Sr2TiMnO6 (Fm-3m)
functional: DFT-LDA
remark: not the ground state
max. atomic spin moment ms: 2.495 μ_B

AgBiTeCl2 (Cmcm)
functional: DFT-LDA
electron band mass: 0.26 m0

PdNiGe2 (100) (Pmn2_1), 3.5 Å thick film
functional: GGA-PBEsol
γ_surf: 1.31 J/m²

ScGa3O6 (R3), neutral v_Ga (site 3 of 3), calculated in a cell of 40 atoms
functional: GGA-PBEsol
total magnetic moment per cell: 3 μ_B
max. atomic spin moment ms: 0.469 μ_B

Pd2GaSb (Pmn2_1)
functional: r²SCAN
density of states within about 0.2 eV of the Fermi energy: 0.241 states/eV per atom

rock-salt LuS (Fm-3m), (110) surface, 7.5 Å film
functional: GGA-PBE
remark: doubtful: it includes the strain energy of another functional's geometry
γ_surf: 1.08 J/m²

NaCl-type scandium monosulfide (001), 7.7 Å thick film
functional: DFT-LDA
density of states within about 0.2 eV of the Fermi energy: 0.472 states/eV per atom

Nb5C2N3 (Cm), Ti substituting for Nb (site 3 of 5), 1 in 15
functional: r²SCAN
density of states within about 0.4 eV of the Fermi energy: 0.470 states/eV per atom

TiSn3Se8 (P2/m)
functional: PBE+D3(BJ)
a-axis lattice constant: 5.835 Å
b-axis lattice constant: 7.595 Å
cell length c: 6.594 Å
D_calc: 5.886 g/cm^3
average nearest-neighbor distance: 2.645 Å
∠(a, c) of the conventional cell: 90.47 deg

Pb, (0001) film, about 12 Å thick, with Na for the outermost Pb
functional: PW91
remark: doubtful
density of states within about 0.2 eV of the Fermi energy: 0.573 states/eV per atom

Ge3Si5 (P1), Ga_Ge (site 1 of 3), site fraction 1/12
functional: RPBE
remark: doubtful: it includes the strain energy of another functional's geometry
energy of substitution: 0.44 eV

Y3InGa2N6 (Cm)
functional: r²SCAN
electron band mass: 0.19 m0